hexagonal Ga₅C₃N [No. 186], on the lattice of Al5C3N
functional: DFT-PBEsol
remark: doubtful
mean electronic relative permittivity: 9.110
long-wavelength refractive index (mean over directions): 3.018